Computed values

Compound, Symmetry, System, Theory, Result
YSi2, P6/mmm, dilute Ga solute, r²SCAN, solution energy of Ga -0.40 eV; E_sol(Ga) at the solubility limit -0.14 eV; relaxation volume of the Ga solute 2.6 Å^3
B20 NiSi, P213, dilute Ga solute, r²SCAN, solution energy of Ga -0.58 eV; E_sol(Ga) at the solubility limit -0.25 eV; relaxation volume of the Ga solute 1.4 Å^3; change in heat of solution ΔH_sol on going from the elemental reference to saturation 0.33 eV
Ti3NbN4, Pm-3m, dilute Ga solute, r²SCAN, solution energy of Ga 0.87 eV; E_sol(Ga) at the solubility limit 1.15 eV; relaxation volume of the Ga solute -2.6 Å^3
Mo3Si4, I4/mmm, dilute Ga solute, r²SCAN, solution energy of Ga 0.08 eV; E_sol(Ga) at the solubility limit 0.22 eV; relaxation volume of the Ga solute 2.0 Å^3
Ti₂Si, I4/mcm, dilute solid solution of gallium, r²SCAN, solution energy of Ga -1.09 eV; E_sol(Ga) at the solubility limit 0.29 eV; relaxation volume of the Ga solute 3.0 Å^3